Calculations on Pt3Sn/Pt(111) at −2% strain, 160 °C with PBE yield a d-band centre of -2.41 eV, a lowest exchange energy with the second layer of 0.46 eV, a CO adsorption energy of -1.53 eV and a M-CO stretch of atop CO of 496 cm⁻¹.
With PBE, we obtain for the Rh/Ru(0001) overlayer system at 245 °C with −0.5% applied strain a d-band centre of -2.13 eV, a lowest exchange energy with the second layer of 0.34 eV, a CO adsorption energy of -1.63 eV, a C-O stretch of atop CO of 2027 cm⁻¹ and a CO coverage of 0.67 ML.